gaseous SiF(NMe2), name: (dimethylamido)fluorosilicon by ωB97M-V//ωB97X-D3(BJ) (remark: not checked against measurements) -> vertical ionization energy 9.40 eV, adiabatic ionization energy 8.95 eV
CoCp2 adsorbed on Mo(110), with half a layer of O in threefold hollows (2×1), undissociated, 0.89 molecules/nm² by rev-vdW-DF2 (remark: not checked against measurements) -> electronic adsorption energy ΔE_ads, exothermic negative -1.39 eV
4H-silicon carbide, Mg-on-C substitution (Mg_C), 4H, Mg_C(k), q = 0, relaxed to an off-site Mg_i–V_C-like geometry, n_def = 1×10²⁰ cm⁻³, T = 300 K, BTE-RTA by r2SCAN + T-matrix and Boltzmann transport (remark: this method missed its lab check) -> vibrational frequency below which modes carry 50% of the phonon heat flux 2.4 THz, MFP at the 50% point of the phonon thermal conductivity accumulation function 2800 nm
an isolated pair of neutral Ag and Cs atoms, lowest electronic state found, head-on collision, by centre-of-mass energy by scalar-relativistic LDA (remark: not checked against measurements) -> minimum approach distance at an energy of 1000 eV 0.727 Å, minimum approach distance at an energy of 3000 eV 0.526 Å
gas-phase dissociative ionization e⁻ + Zr(NMe2)4 → Zr(NMe2)3⁺ + NMe2 + 2 e⁻ by B2GP-PLYP-D3(BJ)//ωB97X-D3(BJ) (remark: not checked against measurements) -> reaction threshold energy from thermochemistry at 0 K 8.94 eV
SiH2 adsorbed on Si-terminated C54-TiSi2(111) by r2SCAN+rVV10//rev-vdW-DF2 (remark: the same calculation in rev-vdW-DF2 missed its lab check) -> formation energy ΔEf with respect to gaseous SiH4 and H2 -0.33 eV
HBr adsorbed on chlorinated rutile TiO2(110) with 2.6 terminal and 2.6 bridging Cl per nm², coverage 0.87 per nm², reacted: split into Br (on Ti) and H (on O), 1 Br-H bond opened by rev-vdW-DF2//r2SCAN+rVV10 (remark: not checked against measurements; depends on the slab's thickness; other products may be lower) -> reactive adsorption energy relative to the gas-phase molecule (negative = exothermic) -0.98 eV
InGaZnO4 (amorphous, quench rate = 3 K/ps), O atom (of a hydroxyl; neighbours Zn at 1.93 Å (which has 4 O), Zn at 2.04 Å (4 O), In at 2.23 Å (6 O); H at 0.999 Å; 1.0 Å from the defect) at interstitial H (charge -1; as a hydroxyl; nearest metals Ga at 2.3 Å, Zn at 2.5 Å, Zn at 2.6 Å, In at 3.0 Å and Zn at 3.1 Å) by HSE06 on r2SCAN geometries (remark: such values missed their lab check; a learned potential made the glass; it may ionize in a larger cell; metals trap two of the electrons, and in HSE06 such forms are almost never as stable as charge +1) -> NQCC C_Q for ¹⁷O -4.54 MHz, quadrupolar asymmetry parameter ηQ 0.26
a-In–Ga–Zn–O with cation ratio In:Ga:Zn = 4:2:3, O atom (neighbours In at 2.16 Å (which has 5 O), In at 2.27 Å (5 O), In at 2.29 Å (6 O), In at 2.38 Å (6 O); 2.02 Å from the defect) at an O vacancy (charge +2; the missing O was bonded to 3 In and 1 Ga; nearest metals In at 2.0 Å, In at 2.4 Å, In at 2.7 Å, Ga at 2.9 Å and In at 3.2 Å), convolved with a 1 eV broadening function, energies calibrated on the observed peak of ZnO by r2SCAN with a full core hole (remark: not checked against measurements; a learned potential made the glass) -> oxygen K-edge photoabsorption cross section at peak 1 of 2 1.09 Mb, cross section at the 2nd of 2 maxima in the O K-edge NEXAFS 0.65 Mb
dimerized Ge(100)-(2×1) slab with one Ge–OH and one Ge–H bond per dimer (all Ge–OH on the same side of the row), band of the twist of CH2 bonded to C and N (mixed with the rock of CH3 bonded to C; the lower in wavenumber of 2 such; 2 modes per cell) at the reacting site after the step O-H* + Hf(NEtMe)4 → O-Hf(NEtMe)3* + HNEtMe, cell covering 1.3 square nanometres by PBEsol (remark: not checked against measurements; the product may have lower forms; rough, from few k-points) -> sum of the two in-plane components of the infrared intensity per cell 14 km/mol
baddeleyite-type hafnia, S-on-O substitution (S_O), charge +1, spin 1/2, on the O site with 3 Hf at a mean 2.08 Å, about C1 symmetry, nucleus: S with 2 O at 2.35 to 2.58 Å and 4 Hf at 2.43 to 2.89 Å, part of the defect and with the most spin by r2SCAN on HSE06 geometries (remark: this charge is never the stable one) -> ³³S NQCC -30.2 MHz, net spin within the atom's Voronoi cell 0.528 electrons
Y5Ir3 (P63/mcm), crystal structure from r2SCAN by r2SCAN + Boltzmann transport with a constant relaxation time (remark: this method missed its lab check on Hall coefficients for a constant mean free path; the structure isn't fully relaxed; the mean Hall coefficient's sign depends on the scattering that is assumed) -> normal Hall coefficient at 295 K (low field along a, negative for n-type conduction) 2.35 ×10⁻¹⁰ m³/C, 295 K low-field ordinary Hall coefficient (B along c, electrons negative, holes positive) -2.84 ×10⁻¹⁰ m³/C, ordinary RH at 295 K (low-field limit, directional average, negative if electron-like) 0.618 ×10⁻¹⁰ m³/C
V_O defect in amorphous In-Zn oxide, In/Zn = 1/5, 150-atom cell, configuration 6, Fermi energy at the conduction band edge, ½O2 reference by HSE06 (remark: a learned potential made the glass; not checked against measurements; corrected for the glass's own relaxation) -> lowest defect formation energy over all sites, charge state +2 1.93 eV, lowest defect formation energy over all sites, charge state 0 2.44 eV
a-In–Ga–Zn–O with cation ratio In:Ga:Zn = 2:2:1, O atom (bonded to 1 In, 1 Ga and 1 Zn; 2.88 Å from the defect) at interstitial H (charge -1; as a hydroxyl; nearest metals Zn at 2.4 Å, Zn at 2.5 Å, In at 2.8 Å, In at 2.9 Å and In at 2.9 Å) by r2SCAN (remark: not checked against measurements; a learned potential made the glass; metals trap two of the electrons, and in HSE06 such forms are almost never as stable as charge +1; includes a lasting rearrangement of the glass; without the cell's charged background, about 0.2 eV higher per unit of positive charge; with the core hole its sign may differ) -> O 1s BE shift (initial state only) vs. mean O BE of the defect-free film 0.27 eV, initial-state O 1s core-level binding energy shift relative to the same atom in the defect-free structure -0.36 eV
Ga(tBu)3 adsorbed on hydroxylated α-Al2O3(0001), with 15.3 bridging OH per nm², undissociated, 0.73 molecules/nm² by r2SCAN+rVV10 -> E_def(surface) 0.05 eV, ΔE_def of the adsorbate 0.09 eV, interaction energy (E_int) of the distorted fragments, adsorbate and surface -1.05 eV, Ec^nl contribution to E_ads -0.67 eV
ZrO2 with the monoclinic P21/c structure and dual cation substitution by Sr (3.12%) and Mo (3.12%), stress-free, Zr30SrMoO64 SQS supercell, one configuration by HSE06 (remark: not checked against measurements) -> smallest pseudocubic lattice constant 5.164 Å, intermediate-length cell edge in the pseudocubic setting 5.205 Å, length of the longest pseudocubic cell edge 5.341 Å